Compound, Symmetry, Theory, Remark, Result
tetragonal Sn8Fe7MgCu16Se32, "I-42m, #121", r²SCAN, -, maximum on-site magnetic moment 3.29 Bohr magnetons; μ0M 0.00 T; min(E_non-FM) − EFM -20 meV per magnetic atom
tetragonal LaC, "I4/mmm, #139", r²SCAN, -, maximum on-site magnetic moment 0.66 Bohr magnetons; μ0M 0.27 T; Fermi-level spin polarization magnitude 63 %; min(E_non-FM) − EFM 5.5 meV per magnetic atom
monoclinic MoBi4Si5O18, "Pm, #6", HSE, the magnetic order is undecided, maximum on-site magnetic moment 0.94 Bohr magnetons; μ0M 0.00 T; min(E_non-FM) − EFM -1 meV per magnetic atom
rhombohedral Hf4UC5, "R-3m, #166", r2SCAN+rVV10, -, maximum on-site magnetic moment 1.08 Bohr magnetons; μ0M 0.00 T; Fermi-level spin polarization magnitude 0.00 %; min(E_non-FM) − EFM -9 meV per magnetic atom
triclinic Nb24CrLa7O72, "P1, #1", r²SCAN, the magnetic order is undecided, maximum on-site magnetic moment 2.32 Bohr magnetons; μ0M 0.02 T
tetragonal BiNi2ZrSc4, "I4/mcm, #140", r²SCAN, the magnetic order is undecided, maximum on-site magnetic moment 0.03 Bohr magnetons; μ0M 0.02 T; Fermi-level spin polarization magnitude 20 %
Bi5Fe2O12, C2/m, r2SCAN+rVV10, -, maximum on-site magnetic moment 3.41 Bohr magnetons; μ0M 0.00 T; Fermi-level spin polarization magnitude 0.00 %; min(E_non-FM) − EFM -17 meV per magnetic atom
triclinic RhAg7K24F48, "P-1, #2", r²SCAN, the magnetic order is undecided, maximum on-site magnetic moment 0.95 Bohr magnetons; μ0M 0.09 T; min(E_non-FM) − EFM 0.0 meV per magnetic atom